Calculations on the reaction CH2CH(CH)O* + O* → CHCH(CH)O* + OH* on the Rh(100) surface with RPBE//rev-vdW-DF2 yield a transition-state energy relative to the separately adsorbed reactants of 1.15 eV.

Calculations on the reaction Ir(cod)(Cp)* + H* → Ir(cod)* + CpH* on Ir(211) precovered with 5.5 H per nm² (1.82 nm² cell, cod: 1,5-cyclooctadiene) with r2SCAN+rVV10//rev-vdW-DF2 (remark: the same calculation in rev-vdW-DF2 missed its lab check on clean surfaces' barriers; an adsorbate's ring lies on the surface, and has nearly left its metal; the barrier may be far too high, as the path may not begin at the reactant's lowest pose; the path may rise further; the barrier may be too low, as DFT didn't follow the whole path; only an estimate, as no saddle converged) yield a transition-state energy relative to the separately adsorbed reactants of 1.88 eV.

Calculations on the reaction Ru(PhEt)(chd)* + O* → Ru(PhEt)* + cyclo[CH(O)CH2CH2CHCHCH]* on Ru(0001) precovered with 5.0 O per nm² (1.59 nm² cell, PhEt: ethylbenzene, chd: 1,3-cyclohexadiene) with RPBE//rev-vdW-DF2 (remark: the barrier may be too high, as the path starts above the reactants' lowest state; the path may rise further; only an estimate, as no saddle converged) yield a transition-state energy relative to the separately adsorbed reactants of 2.85 eV.

Calculations on the surface step RuHCl3* + H* → RuCl3* + H2* on the Al/Ru-terminated (110) face of RuAl with r2SCAN+rVV10//rev-vdW-DF2 (remark: the same calculation in rev-vdW-DF2 missed its lab check; the path's real top is probably higher; probably too high; only an estimate, as no saddle converged; the slab's lower magnetic state isn't used) yield a transition-state energy relative to the separately adsorbed reactants of 0.89 eV.